Simulation summary

Formula, System, Method, Remark, Result
gaseous V(NH2), name: amidovanadium, G0W0@ωB97X-D3(BJ)//ωB97X-D3(BJ), not checked against measurements, "BE of occupied level 7 (levels counted from the highest, degeneracies grouped) 25.1 eV"
gaseous W(C6H6)2, name: bis(benzene)tungsten, G0W0@ωB97X-D3(BJ)//ωB97X-D3(BJ), not checked against measurements, "BE of occupied level 7 (levels counted from the highest, degeneracies grouped) 13.4 eV; BE of occupied level 8 (levels counted from the highest, degeneracies grouped) 14.6 eV; BE of occupied level 9 (levels counted from the highest, degeneracies grouped) 14.6 eV; BE of occupied level 10 (levels counted from the highest, degeneracies grouped) 15.7 eV; BE of occupied level 11 (levels counted from the highest, degeneracies grouped) 17.2 eV; BE of occupied level 12 (levels counted from the highest, degeneracies grouped) 17.5 eV"
gaseous Ni(PMe3), name: (trimethylphosphine)nickel, G0W0@ωB97X-D3(BJ)//ωB97X-D3(BJ), not checked against measurements; a ground state's spin is unsure, "BE of occupied level 7 (levels counted from the highest, degeneracies grouped) 14.1 eV; BE of occupied level 8 (levels counted from the highest, degeneracies grouped) 14.8 eV; BE of occupied level 9 (levels counted from the highest, degeneracies grouped) 15.3 eV; BE of occupied level 10 (levels counted from the highest, degeneracies grouped) 17.7 eV; BE of occupied level 11 (levels counted from the highest, degeneracies grouped) 22.4 eV; BE of occupied level 12 (levels counted from the highest, degeneracies grouped) 24.2 eV"
gaseous Ir(O)H, name: hydridooxoiridium, G0W0@ωB97X-D3(BJ)//ωB97X-D3(BJ), not checked against measurements, "BE of occupied level 7 (levels counted from the highest, degeneracies grouped) 12.8 eV; BE of occupied level 8 (levels counted from the highest, degeneracies grouped) 12.8 eV; BE of occupied level 9 (levels counted from the highest, degeneracies grouped) 13.6 eV; BE of occupied level 10 (levels counted from the highest, degeneracies grouped) 13.7 eV; BE of occupied level 11 (levels counted from the highest, degeneracies grouped) 14.5 eV; BE of occupied level 12 (levels counted from the highest, degeneracies grouped) 15.1 eV"